* monoclinic ordered PtNiGe0.5Si1.5 (Pm): DFT (PBEsol) lattice parameter along the a axis 5.321 Å, cell parameter along the b axis 3.505 Å, lattice constant c 5.892 Å, density 10.04 g/cm3, average nearest-neighbor distance 2.347 Å, conventional unit-cell parameter β 90.26 °
* Cu, (001) biaxial strain, ε = +1%: EAM (force field) elastic strain energy 0.726 meV per atom, half-trace of the in-plane stress tensor (compression negative) 0.947 GPa
* CdCu3SnSiO8 (R3m), -3% biaxial strain in the (0001) plane: DFT (PBEsol) lattice parameter along the a axis 5.599 Å, lattice constant c 16.95 Å, density 6.256 g/cm3, average nearest-neighbor distance 1.851 Å, minimum first-shell distance around Cu 1.923 Å, d_max from Cu to its first coordination shell 2.316 Å
* orthorhombic ordered Sn0.25Si0.75O2 (Immm): DFT (PBE) lattice parameter along the a axis 5.681 Å, cell parameter along the b axis 6.117 Å, lattice constant c 6.330 Å, density 4.996 g/cm3, average nearest-neighbor distance 1.812 Å